Computed values

hydroxylated monoclinic HfO2(-111), with 2.3 terminal OH and 2.3 bridging OH per nm², surface Hf atom (bonded to 6 O and H; 1.6 Å below the adsorbate-free surface's top heavy atom; one of 2 alike) beside intact adsorbed SiH4, coverage 0.76 per nm² | HSE06 ΔSCF on r²SCAN+rVV10 geometries (remark: its lab check passed, but had no case like this; less sure for a transition metal in a compound) | Hf 4f7/2 chemical shift referenced to the substrate's own Hf 4f7/2 line 0.07 eV